First-principles data

1. cubic Li₂S: r2SCAN D_calc 1.66 g/cm^3, E_hull (compound itself excluded from the hull) -790 meV atom⁻¹, cohesive energy Ec 3.54 eV per atom; vs expt.: density = 1.63 g/cm³ (fluorite, X-ray), cohesive energy = 3.59 eV per atom (heats of formation)